At the PET-MAD-S 1.6 (machine-learned potential) level, MgY3Ir3Zn2 (space group Amm2) shows a lowest optical-branch frequency at the BZ center (negative for an imaginary mode) of 80.99 1/cm.
According to r2SCAN+D3(BJ), As substituting for S (next to 3 Mo) in TaMoS4 (space group P-6m2) (1 in 16) has a substitution energy of 1.97 eV.
At the SevenNet-l3i5 (machine-learned potential) level, the (110) surface of AgCu (space group P4/mmm) (6.1 Å film) shows a surface energy γ of 1.03 J/m^2.
According to LDA, a (1 0 0) slab of cobalt ditelluride (space group #12) (film thickness 9.6 Å) has a surface energy γ of 0.65 J/m^2.
According to r2SCAN, the (110) surface of Sc2Zr2O7 (space group C2/m) (10.6 Å film) has an electron affinity of 2.66 eV.
According to PET-MAD-S 1.6 (machine-learned potential), a (0001) slab of Mg3YCu3 (space group #176) (film thickness 10.9 Å) has a surface energy γ of 1.09 J/m^2.
At the r2SCAN level, a (0 1 0) slab of Fe2Co2Al7 (space group #12) (film thickness 11.1 Å) shows an electron work function of 4.05 eV.
According to r2SCAN, a (1 0 1) slab of Hf5Fe4Pd (space group #123) (film thickness 9.1 Å) has a DOS near E_F (about ±0.2 eV) of 0.644 states/eV per atom.
According to r2SCAN, In5Ga2As7 (space group #119) has a lattice parameter along the a axis of 4.227 Å and a unit-cell edge length c of 42.00 Å.
According to PBEsol, a neutral vacant nitrogen site (Va_N) (site 3 of 3) in Ti2CN (space group #156) (simulation box of 48 atoms) has a DOS near E_F (about ±0.4 eV) of 0.297 states/eV per atom.
At the PET-OMat-S (machine-learned potential) level, the (11-20) surface of LaPd2Ga (space group R-3m) (6.6 Å film) shows a surface energy γ of 0.97 J/m^2.
At the r2SCAN level, the (010) surface of ScAsTe (space group Pnma) (3.9 Å film) shows an electron work function of 4.87 eV.
According to r2SCAN+rVV10, Hf3Ta2Se10 (space group #12) (remark: doubtful: it includes the strain energy of another functional's geometry) has a heat of formation of -1.27 eV atom⁻¹.
At the PBEsol level, a (001) thin film of SrPd4Bi2 (film thickness ~11 Å, plane indexed on the ordered lattice, As replacing the outermost Bi atoms) shows a DOS near E_F (about ±0.2 eV) of 0.617 states/eV per atom.
According to r2SCAN, a (11-20) slab of CaMgAu4In2 (space group #166) (film thickness 4.8 Å) has a surface energy γ of 0.75 J/m^2.
At the vdW-DF3-opt2 level, the (11-20) surface of Si4C (space group R-3m) (5.2 Å film) (remark: doubtful: it includes the strain energy of another functional's geometry) shows a surface energy γ of 1.14 J/m^2.
At the GFN1-xTB (tight binding) level, silicon-site gallium (Ga_Si) (site 4 of 4) in WSi4C5 (space group #160) (1/16 substitution) (remark: doubtful: the cells may differ in a second way, such as a distortion that only some of them made, so their differences needn't come from the stated change) shows a DOS near E_F (about ±0.4 eV) of 0.180 states/eV per atom.
According to GAM, antimony-site bismuth (Bi_Sb) in Au7AgIn2Sb2 (space group #12) (1/4 substitution) has a DOS near E_F (about ±0.4 eV) of 0.415 states/eV per atom.
At the HSE06 level, a (0 1 0) slab of Zr2Ru3PdSi3 (space group #38) (film thickness 10.9 Å) (remark: doubtful: it includes the strain energy of another functional's geometry) shows a surface energy γ of 2.52 J/m^2.
At the r2SCAN level, a neutral vacant platinum site (Va_Pt) (11-fold site) in LaPt6Ga4 (space group #187) (simulation box of 33 atoms) shows an average outward displacement of the defect's nearest neighbors of -0.052 Å and a max. displacement of host atoms of 0.283 Å.
According to HISS, TbOCl (space group P4/nmm) has a theoretical widest gap in the density of states around E_F of 3.583 eV, a theoretical HOMO-LUMO gap of 0.000 eV and a largest atomic spin magnetic moment of 5.891 Bohr magnetons.
At the r2SCAN+D3(BJ)-ATM level, a (0 1 0) slab of ordered InAs0.2Sb0.8 (space group #8) (film thickness 4.6 Å) shows a theoretical direct band gap of 1.661 eV.
At the HSE06 level, a (1 0 1) slab of Rh3Si (space group #140) (film thickness 6.5 Å) shows a DOS near E_F (about ±0.2 eV) of 0.591 states/eV per atom.
According to BEEF-vdW, a (0 0 1) slab of Sr3GeO (space group #62) (film thickness 14.1 Å) (remark: doubtful: it includes the strain energy of another functional's geometry) has a surface energy γ of 0.58 J/m^2.